First-principles data

Y4GeBiSe2 [P2/m]; r²SCAN+rVV10; density of states N(E) averaged over approximately EF ± 0.4 eV 0.265 states/eV per atom
Pt5Pd2Zn [I4/mmm]; GGA-PBEsol; density of states N(E) averaged over approximately EF ± 0.4 eV 0.963 states/eV per atom
Ge5Si9C2 [Pmm2]; HSE; density of states N(E) averaged over approximately EF ± 0.4 eV 0.011 states/eV per atom
In4Sn4Bi3Sb [P-43m]; r²SCAN (remark: doubtful); density of states N(E) averaged over approximately EF ± 0.4 eV 0.311 states/eV per atom
TiMo3S2Te6 [P3m1], Se substituting for Te (site 1 of 6), 1 in 24; HSE; density of states N(E) averaged over approximately EF ± 0.4 eV 0.136 states/eV per atom
Cu3AsS4 [Pmn2_1], Mg dopant on an As site, 12.5% Mg doping; GGA-PBEsol; density of states N(E) averaged over approximately EF ± 0.4 eV 0.339 states/eV per atom
Ca2Rh3P [R-3m], Ni dopant on a Rh site, 1 of 12 replaced; SCAN+rVV10; density of states N(E) averaged over approximately EF ± 0.4 eV 0.464 states/eV per atom
Ca2Cu4Zn3Al [P-4m2]; r²SCAN; density of states N(E) averaged over approximately EF ± 0.4 eV 0.417 states/eV per atom
HfNb4N5 [I4/m], O dopant on a N site (next to 2 Hf and 4 Nb), 1 of 20 replaced; r²SCAN; density of states N(E) averaged over approximately EF ± 0.4 eV 0.312 states/eV per atom
Rb2NbCl6 [Fm-3m], I dopant on a Cl site, 1 of 24 replaced; rVV10; density of states N(E) averaged over approximately EF ± 0.4 eV 0.795 states/eV per atom
MgRh2NiC [P4/mmm], Co dopant on a Rh site, 1 of 12 replaced; GGA-PBEsol; density of states N(E) averaged over approximately EF ± 0.4 eV 0.451 states/eV per atom
NbNi2 [I4/mmm]; HISS; density of states N(E) averaged over approximately EF ± 0.4 eV 0.327 states/eV per atom